{"compound": "BiCl3", "space_group": "Immm", "method": "DD-r2SCANH with spin-orbit coupling", "energy by which the lowest direct gap exceeds the band gap with the DD-r2SCANH functional [eV]": 0.23}
{"compound": "SrBeSbH", "space_group": "P3m1", "method": "DD-r2SCANH with spin-orbit coupling", "energy by which the lowest direct gap exceeds the band gap with the DD-r2SCANH functional [eV]": 0.72}